silver lead oxide (Ag₅Pb₂O₆) (P3̄1m), crystal structure from r2SCAN by r2SCAN + SOC + Boltzmann transport with a constant mean free path (remark: the same calculation in r2SCAN missed its lab check) => apparent charge-carrier density from the modulus of the mean Hall constant at 295 K 0.694 ×10²² cm⁻³, μH(295 K) per nm of mean free path 1.81 cm2/V·s
intermetallic ZrCu₂Cd (Fm3̄m), crystal structure from r2SCAN by r2SCAN + Boltzmann transport with a constant mean free path (remark: this method missed its lab check) => apparent charge-carrier density from the modulus of the mean Hall constant at 295 K 1.67 ×10²² cm⁻³, μH(295 K) per nm of mean free path 2.36 cm2/V·s
intermetallic LaNiIn₄ (Cmcm), r²SCAN meta-GGA geometry, axes labelled b, c, a from longest to shortest by LAK + Boltzmann transport with a constant mean free path (remark: the same calculation in r2SCAN missed its lab check) => apparent charge-carrier density from the modulus of the mean Hall constant at 295 K 2.37 ×10²² cm⁻³, μH(295 K) per nm of mean free path 1.32 cm2/V·s
NaTl-type LiCd, crystal structure from r2SCAN by r2SCAN + SOC + Boltzmann transport with a constant mean free path (remark: the same calculation in r2SCAN missed its lab check) => apparent charge-carrier density from the modulus of the mean Hall constant at 295 K 9.32 ×10²² cm⁻³, μH(295 K) per nm of mean free path 0.658 cm2/V·s
hafnium copper silicide (HfCuSi₂) (P4/nmm), crystal structure from r2SCAN by PBEsol + Boltzmann transport with a constant mean free path (remark: the same calculation in r2SCAN missed its lab check) => apparent charge-carrier density from the modulus of the mean Hall constant at 295 K 1.38 ×10²² cm⁻³, μH(295 K) per nm of mean free path 3.04 cm2/V·s
intermetallic LiLaSn₂ (Cmcm), r2SCAN cell and atomic positions, with b > a > c by PBEsol + Boltzmann transport with a constant mean free path (remark: the same calculation in r2SCAN missed its lab check; so anisotropic that a polycrystal's value can lie far from the mean) => apparent charge-carrier density from the modulus of the mean Hall constant at 295 K 0.462 ×10²² cm⁻³, μH(295 K) per nm of mean free path 4.33 cm2/V·s
niobium nitride (Nb₅N₆) (P6₃/mcm), crystal structure from r2SCAN by LAK + Boltzmann transport with a constant mean free path (remark: the same calculation in r2SCAN missed its lab check) => apparent charge-carrier density from the modulus of the mean Hall constant at 295 K 1.74 ×10²² cm⁻³, μH(295 K) per nm of mean free path 1.94 cm2/V·s
intermetallic La₂Ni₂In (Pbam), r2SCAN cell and atomic positions, with b > a > c by HSE06 + Boltzmann transport with a constant mean free path (remark: the same calculation in r2SCAN missed its lab check; so anisotropic that a polycrystal's value can lie far from the mean) => apparent charge-carrier density from the modulus of the mean Hall constant at 295 K 5.56 ×10²² cm⁻³, μH(295 K) per nm of mean free path 0.490 cm2/V·s
Mg₂Rh₅GeB₂ (P4/mbm), crystal structure from r2SCAN by r2SCAN + SOC + Boltzmann transport with a constant mean free path (remark: the same calculation in r2SCAN missed its lab check) => apparent charge-carrier density from the modulus of the mean Hall constant at 295 K 0.566 ×10²² cm⁻³, μH(295 K) per nm of mean free path 3.64 cm2/V·s
lanthanum nickel germanide (LaNi₂Ge₂) (I4/mmm), crystal structure from r2SCAN by LAK + Boltzmann transport with a constant mean free path (remark: the same calculation in r2SCAN missed its lab check) => apparent charge-carrier density from the modulus of the mean Hall constant at 295 K 4.42 ×10²² cm⁻³, μH(295 K) per nm of mean free path 1.25 cm2/V·s
strontium nickel germanide (SrNi₂Ge) (P6₃/mmc), crystal structure from r2SCAN by LAK + Boltzmann transport with a constant mean free path (remark: the same calculation in r2SCAN missed its lab check; so anisotropic that a polycrystal's value can lie far from the mean) => apparent charge-carrier density from the modulus of the mean Hall constant at 295 K 13.7 ×10²² cm⁻³, μH(295 K) per nm of mean free path 0.420 cm2/V·s
Ta2N (P-3m1), r2SCAN structure by HSE06 + Boltzmann transport with a constant mean free path (remark: the same calculation in r2SCAN missed its lab check) => apparent charge-carrier density from the modulus of the mean Hall constant at 295 K 8.86 ×10²² cm⁻³, μH(295 K) per nm of mean free path 0.705 cm2/V·s
intermetallic Lu₂NiSn₆ (Cmmm), r²SCAN meta-GGA geometry, axes labelled b, c, a from longest to shortest by PBEsol + Boltzmann transport with a constant mean free path (remark: the same calculation in r2SCAN missed its lab check; so anisotropic that a polycrystal's value can lie far from the mean) => apparent charge-carrier density from the modulus of the mean Hall constant at 295 K 1.77 ×10²² cm⁻³, μH(295 K) per nm of mean free path 1.95 cm2/V·s
silver bismuth oxide (Ag₂BiO₃) (Pnna), r²SCAN geometry, a < b < c setting by r2SCAN + SOC + Boltzmann transport with a constant mean free path (remark: the same calculation in r2SCAN missed its lab check; its Fermi surface is small, so slight doping could change this greatly; so anisotropic that a polycrystal's value can lie far from the mean) => apparent charge-carrier density from the modulus of the mean Hall constant at 295 K 0.0414 ×10²² cm⁻³, μH(295 K) per nm of mean free path 7.43 cm2/V·s
lanthanum indium germanide (La₃In₄Ge) (I4/mcm), crystal structure from r2SCAN by PBEsol + Boltzmann transport with a constant mean free path (remark: the same calculation in r2SCAN missed its lab check; the mean Hall coefficient's sign depends on the scattering that is assumed) => apparent charge-carrier density from the modulus of the mean Hall constant at 295 K 6.01 ×10²² cm⁻³, μH(295 K) per nm of mean free path 0.342 cm2/V·s
intermetallic Zr₂Zn (I4/mmm), crystal structure from r2SCAN by LAK + Boltzmann transport with a constant mean free path (remark: the same calculation in r2SCAN missed its lab check; the lattice has imaginary phonons at 295 K in one or more functionals) => apparent charge-carrier density from the modulus of the mean Hall constant at 295 K 1.98 ×10²² cm⁻³, μH(295 K) per nm of mean free path 2.40 cm2/V·s